According to PBEsol ΔSCF on r2SCAN+rVV10 geometries, a surface Ir atom (bonded to 9 Ir, and to O of the adsorbate; 0.1 Å above the adsorbate-free surface's top heavy atom; one of 3 alike) beside intact adsorbed O3 on bare Ir(111) slab (surface coverage 0.98 nm⁻²) (remark: at best metastable, as a reacted form is lower) has a binding energy of the Ir 4f7/2 photoemission line (zero at the Fermi level, calibrated using one measured line) of 60.83 eV and an Ir 4f7/2 BE shift from the substrate signal of 0.02 eV.